Simulation summary

polar orthorhombic HfO$_2$ (space group Pca2$_1$, no. 29), tungsten substituting for hafnium / G0W0@r2SCAN + r2SCAN relaxation energies (remark: spin-orbit coupling matters here, and is left out; less sure for a partly filled d or f shell; the host's gap may be too narrow; not converged with the cell's size; not checked against measurements) / (2+/+) defect level above the top of the valence band 3.02 eV / (3-/4-) defect level above the top of the valence band 5.43 eV
4H-SiC (space group P6$_3$mc, no. 186), molybdenum substituting for silicon, on the quasi-cubic site of Si, net spin 2 μB at charge 0 and 3 μB at charge -1 / r2SCAN meta-GGA (remark: the spin is unsure; one charge would lose its carrier to a band; this method missed its lab check) / (0/-) defect level above the top of the valence band 2.71 eV / (0/-) defect level below the bottom of the conduction band -0.10 eV